First-principles data

trigonal MgCdHgTe3 (P3m1)
functional: DFT (LDA)
hole eff. mass (directional harmonic avg.): 0.121 m0
Hill shear modulus: 12.86 GPa
aggregate Young's modulus Y (VRH): 35.25 GPa
second-order elastic constant C11: 69.28 GPa
second-order elastic constant C12: 37.73 GPa

ZnBi2Te4, two-dimensional crystal
functional: GLLB-SC
hole eff. mass (directional harmonic avg.): 0.456 m0

monoclinic ScAlO3 (scandium aluminate) (C2/m), in the unit cell of ScGaO3
functional: DFT (PBEsol)
remark: doubtful
hole eff. mass (directional harmonic avg.): 2.381 m0

trigonal ScGe2SbTe5 (P3m1), under +2.25% shear between [11-20] and [0001]
functional: rev-vdW-DF2
hole eff. mass (directional harmonic avg.): 0.133 m0
strain energy: 1.496 meV/atom
shear stress τ: 0.720 GPa

orthorhombic ZrS2 (zirconium disulfide) (Pca21), +0.75% [100] uniaxial strain
functional: rev-vdW-DF2
hole eff. mass (directional harmonic avg.): 0.360 m0

SnWO5 (Cc), -3% uniaxial strain along [010]
functional: AM05
remark: doubtful
hole eff. mass (directional harmonic avg.): 7.956 m0

trigonal SnSi5C6 (P3m1), P = 4.5 GPa
functional: DFT (PBE)
hole eff. mass (directional harmonic avg.): 0.574 m0

SiO2 (P6222), -3.6% uniaxial strain along [1-100], other dimensions held
functional: PW91
remark: doubtful
hole eff. mass (directional harmonic avg.): 2.429 m0

Sb2S3 (antimony trisulfide), two-dimensional crystal
functional: optB88-vdW
hole eff. mass (directional harmonic avg.): 1.623 m0

HfTi3O8 (P2), +1% biaxial strain in the (001) plane
functional: DFT (r2SCAN)
hole eff. mass (directional harmonic avg.): 1.966 m0
strain energy: 2.163 meV/atom
mean in-plane stress σ_∥ (positive = tensile): 3.491 GPa

HfZrO4 (Pc), -2.4% biaxial strain in the (001) plane
functional: DFT (r2SCAN)
hole eff. mass (directional harmonic avg.): 1.610 m0
strain energy: 18.25 meV/atom
mean in-plane stress σ_∥ (positive = tensile): -10.36 GPa

Al2InGaS6 (R3)
functional: DFT (PBE)
hole eff. mass (directional harmonic avg.): 0.663 m0

tetragonal SrAgSBr (P4/nmm)
functional: BLYP
remark: doubtful
hole eff. mass (directional harmonic avg.): 1.193 m0

tetragonal Ba3PbTi2O9 (P4mm), P = 15 GPa
functional: AM05
hole eff. mass (directional harmonic avg.): 0.526 m0

Cd3Ga2SnO8 (Cm), +1.2% biaxial strain in the (001) plane
functional: PBE+D3(BJ)
remark: doubtful
hole eff. mass (directional harmonic avg.): 2.004 m0

trigonal SnSi3O8 (P3)
functional: revPBE
remark: doubtful
hole eff. mass (directional harmonic avg.): 2.451 m0